DFT results

When Ga incorporated on the Al sublattice in TiSi2-type Al2Ru (1 out of 32) is calculated with r²SCAN, the cell parameter a is 4.706 Å, the lattice parameter b is 7.984 Å, the lattice parameter c is 8.781 Å, the mean dopant–neighbour distance over the 10 closest atoms is 2.648 Å and the change in average atomic volume is 0.022 %.
We ran optPBE-vdW on a (110)-oriented Cr5W surface [C2/m] (11.0 Å thick) (remark: doubtful: it includes the strain energy of another functional's geometry) and found that its surface energy is 3.46 J m⁻².